| Crystal | Theory | Remark | Dissociation energy at 0 K [eV] |
|---|---|---|---|
| gas-phase fragmentation reaction [Ga(SiH₃)₂]⁺ → [SiH₃]⁺ + Ga(SiH₃) | ωB97M-V//ωB97X-D3(BJ) | not checked against measurements | 3.24 |
| the gas-phase dissociation GeHBr2⁺ → GeHBr + Br⁺ | ωB97M-V//ωB97X-D3(BJ) | not checked against measurements | 5.67 |
| the gas-phase dissociation Si(OH)2(OMe)2⁺ → Si(OH)(OMe)2⁺ + OH | ωB97M-V//ωB97X-D3(BJ) | not checked against measurements | 2.29 |
| gas-phase dissociation Pt(O2CH)2⁺ → Pt(O2CH) + O2CH⁺ (rearranged) | ωB97M-V//ωB97X-D3(BJ) | not checked against measurements | 2.66 |
| Bi(SH)⁺(g) → Bi(g) + SH⁺(g) | ωB97M-V//ωB97X-D3(BJ) | not checked against measurements | 4.92 |
| unimolecular decomposition of isolated ZnCl⁺ to Zn and Cl⁺ | ωB97M-V//ωB97X-D3(BJ) | not checked against measurements | 6.23 |
| the gas-phase dissociation SiMe2I2⁺ (rearranged) → SiMe2I + I⁺ | ωB97M-V//ωB97X-D3(BJ) | not checked against measurements | 4.80 |
| gas-phase dissociation B(allyl)Cl2⁺ → B(allyl)Cl⁺ + Cl | ωB97M-V//ωB97X-D3(BJ) | not checked against measurements | 2.41 |
| the gas-phase dissociation Si(nBu)Cl2⁺ → SiCl2⁺ + nBu | ωB97M-V//ωB97X-D3(BJ) | not checked against measurements | 4.79 |
| gas-phase dissociation [(InBr3)2]⁻ → InBr3⁻ + InBr3 | ωB97M-V//ωB97X-D3(BJ) | not checked against measurements | 1.51 |
| gas-phase dissociation HfCl(OEt)⁺ → HfCl + OEt⁺ (rearranged) | ωB97M-V//ωB97X-D3(BJ) | not checked against measurements | 4.70 |
| unimolecular dissociation pathway RuF₂(NH₂)⁻ → NH₂⁻ + RuF₂ in vacuum | ωB97M-V//ωB97X-D3(BJ) | not checked against measurements | 3.48 |
| unimolecular gas-phase decomposition of the rearranged YH₃ monocation to YH₂ + H⁺ | ωB97M-V//ωB97X-D3(BJ) | not checked against measurements | 9.10 |
| the gas-phase dissociation Si(vinyl)F3⁺ → SiF3⁺ + C2H3 | ωB97M-V//ωB97X-D3(BJ) | not checked against measurements | 3.14 |
| gas-phase dissociation Te(iPr)Cl⁻ → Te(iPr) + Cl⁻ | ωB97M-V//ωB97X-D3(BJ) | not checked against measurements; a structure keeps a stray imaginary mode | 0.60 |
| reaction ReO(OH)⁺(g) → Re(OH)(g) + O⁺(g) | ωB97M-V//ωB97X-D3(BJ) | not checked against measurements | 11.77 |